Simulation summary

Fm-3m Pd(111) on Fm-3m Pt(111), fit 2 / r2SCAN+rVV10 / work of interfacial separation 3.71 J/m² / minimum interfacial distance 2.54 angstrom / work function of Pd minus that of Pt -0.555 eV
orthorhombic LaYO₃ (100) on cubic CdSe (110), fit 2 / r2SCAN+rVV10 / work of interfacial separation 1.10 J/m² / minimum interfacial distance 2.17 angstrom / interface dipole barrier -1.11 eV
monoclinic LaNbO₄ (010) on cubic AlP (110) / r2SCAN+rVV10 / work of interfacial separation 0.946 J/m² / minimum interfacial distance 1.83 angstrom / interface dipole barrier -1.58 eV
tetragonal YSi₂ (101) on cubic CoSi₂ (111), fit 4 / r2SCAN+rVV10 / work of interfacial separation 2.22 J/m² / minimum interfacial distance 2.18 angstrom / work function of YSi₂ minus that of CoSi₂ -1.57 eV
Fm-3m Ni(110) on I4/mcm Fe2B(101) / r2SCAN+rVV10 / work of interfacial separation 5.41 J/m² / minimum interfacial distance 1.97 angstrom / work function of Ni minus that of Fe₂B 0.0477 eV
Fm-3m Ag(111) on 4H SiC(11-20), fit 2 / r2SCAN+rVV10 (remark: this method failed a lab check: work of separation) / work of interfacial separation 1.83 J/m²
cubic YMg (100) on tetragonal Hf₅Te₄ (110) / r2SCAN+rVV10 / work of interfacial separation 1.60 J/m² / minimum interfacial distance 2.96 angstrom / work function of YMg minus that of Hf₅Te₄ -0.485 eV
fcc Rh (110) on tetragonal CuAlS₂ (110) / r2SCAN+rVV10 (remark: this method failed a lab check: work of separation) / work of interfacial separation 2.49 J/m²